Calculations on Gd2S3-type Y2O3 (Pnma) with DFT-r2SCAN yield a one-dimensional r.m.s. amplitude of vibration of yttrium atoms at 298 K of 0.066 angstrom and a one-dimensional r.m.s. amplitude of vibration of oxygen atoms at 298 K of 0.081 angstrom.